Simulation summary

compound	space group	theory	enthalpy of formation [eV per atom]
corundum-type Mg4Ta2O9	P-3c1	HSE06	-2.93